PBE gives NiCoSi₂ (space group Pmn2₁, No. 31) ((100) plane strained biaxially by -1.5%) a near-Fermi-level density of states (DOS, window half-width ≈ 0.2 eV) of 0.331 states/eV per atom, an elastic strain energy of 1.678 meV/atom and an average in-plane stress (tensile positive) of -1.553 GPa.
PBE+D3(BJ) predicts that TiMoSe2O2 (space group P-6m2) has a near-Fermi-level density of states (DOS, window half-width ≈ 0.2 eV) of 0.617 states/eV per atom.
revPBE gives InS (indium monosulfide) (space group Pm-3m, No. 221) (remark: doubtful: it includes the strain energy of another functional's geometry) an E − E(I4/mcm) of 331.8 meV/atom.
MACE-MPA-0 (machine-learned potential) predicts that HfSc₂SrO₆ (space group Pmc2₁, No. 26) has a ΔEf of -3.5 eV/atom.